Crystal & Space group & Case & Theory & Result \\
\hline
Hf1 O5 W1 & #6 & biaxially strained by +1% in the (100) plane & DFT (PBE) & distance from W to its farthest first-shell neighbor 2.091 Å; out-of-plane strain normal to (100) -0.613 % \\
WMoN2 & Pmm2 & -2.4% uniaxial strain along [001] & DFT (PBEsol) & distance from W to its farthest first-shell neighbor 2.178 Å; strain averaged over the two transverse directions 0.594 % \\
W2Mo2S3Se5 & Pm & +2.4% biaxial strain in the (001) plane & PBE+D3(BJ) & distance from W to its farthest first-shell neighbor 2.553 Å; out-of-plane strain normal to (001) -0.892 % \\
As2 Ta1 W1 & #25 & - & r2SCAN meta-GGA & distance from W to its farthest first-shell neighbor 2.574 Å \\
W2MoO9 & Cmmm & -0.8% biaxial strain in the (100) plane & DFT (PBE) & distance from W to its farthest first-shell neighbor 1.925 Å; out-of-plane strain normal to (100) 0.251 % \\
NbW6 & Fmmm & - & DFT (PBE) & distance from W to its farthest first-shell neighbor 3.248 Å \\
Mo1 Nb1 S6 W1 & #8 & biaxially strained by +2% in the (100) plane & PBE+D3(BJ) & distance from W to its farthest first-shell neighbor 2.427 Å; out-of-plane strain normal to (100) -1.779 % \\
Mo1 Nb2 W2 & #8 & biaxially strained by -3% in the (001) plane & r2SCAN meta-GGA & distance from W to its farthest first-shell neighbor 2.901 Å; out-of-plane strain normal to (001) 4.191 % \\
Mo2 Si6 W1 & #21 & biaxially strained by +1.5% in the (010) plane & DFT (PBEsol) & distance from W to its farthest first-shell neighbor 2.663 Å; out-of-plane strain normal to (010) -0.674 % \\
Ge1 Si1 W1 & #8 & uniaxial strain ε = +3% along [010] & r2SCAN meta-GGA & distance from W to its farthest first-shell neighbor 2.726 Å; strain averaged over the two transverse directions -0.379 % \\
B2 Co1 W2 & #71 & under 4 GPa pressure & DFT (PBEsol) & distance from W to its farthest first-shell neighbor 2.835 Å; relative change in volume ΔV/V$_0$ -1.077 % \\
ZnCd2WN4 & Pc & -1.5% biaxial strain in the (001) plane & r2SCAN meta-GGA & distance from W to its farthest first-shell neighbor 1.888 Å; out-of-plane strain normal to (001) 1.653 % \\